| Crystal | Symmetry | System | Theory | Remark | Defect formation energy [eV] |
|---|---|---|---|---|---|
| La3CoAl3Sn2 | P31m | neutral vacancy on the tin sublattice, 27-atom cell, from the pure elements | DFT-LDA | doubtful: it includes the strain energy of another functional's geometry | 2.30 |